DFT results

crystal; space group; system; theory; remark; result
Sm2Mg2Zn15; R-3m; (0001) surface; PET-MAD, on structures that it relaxed and DFT didn't; on the SmZn3 side of (0001), next to Sm and Zn; "activation energy for dissociative chemisorption of N2(g) (ML potential energies and geometries) 0.87 eV; N2 dissociation barrier from the adsorbed state, with energies and relaxed structures from a machine-learned interatomic potential 1.24 eV; N2 dissociation TS energy from a machine-learning potential on structures it optimized 0.87 eV; dissociative adsorption energy of N2 with fragments on neighboring sites, relaxed and evaluated with a machine-learned potential -0.20 eV"
V5Ga2C3; R-3m; dilute P solute; r2SCAN; -; "solution energy of P on the C site 1.60 eV; E_sol(P_C) at the solubility limit 2.58 eV; volume change per P atom substituting for C 10.2 Å3"